α-quartz SiO2(10-10) with 7.6 vicinal silanols per nm², gain peak (mostly the O-H stretch of hydrogen-bonded OH bonded to Si) in the infrared difference spectrum (after less before, reacting groups only, field normal to the surface, 20 cm-1 line width) of the step O-H* + HfCl4 → O-HfCl3* + HCl, 1.3 nm² cell | r2SCAN+rVV10 (remark: not checked against measurements; the product may have lower forms) | per-cell gain in infrared absorption intensity, given as that of one equally tall line: 200 km/mol